Computed values

| Formula | Case | Method | Remark | Shortest interfacial C–Ir bond, adsorbate C to surface Ir [Å] | Intramolecular C–O bond length of the adsorbed species [Å] |
|---|---|---|---|---|---|
| CO adsorbed on Ir(111) precovered with 3.9 C per nm² | 1.03 nm² cell | rev-vdW-DF2 | the search may have missed a lower arrangement of the layer | 1.85 | 1.15 |